First-principles data

Within DFT (r2SCAN), the (110) surface of IrGe2 (Fm-3m) (4.2 Å thin film) is found to have a density of states within about 0.2 eV of the Fermi level of 0.455 states/eV per atom.
The (110) surface of TiTaMnIr (F-43m) (4.3 Å thin film) was studied in DFT (r2SCAN) (remark: doubtful), where its density of states within about 0.2 eV of the Fermi level equals 0.882 states/eV per atom, its spin polarisation near the Fermi level equals -21.38 % and its largest spin moment on one atom equals 2.547 μB.
Within r2SCAN+SOC, the (010) surface of ordered Zr0.5Ti1.5N (Amm2) (6.9 Å thin film) is found to have a density of states within about 0.2 eV of the Fermi level of 0.683 states/eV per atom.
Within DFT (r2SCAN), Au5Cu (Amm2) is found to have a density of states within about 0.2 eV of the Fermi level of 0.291 states/eV per atom.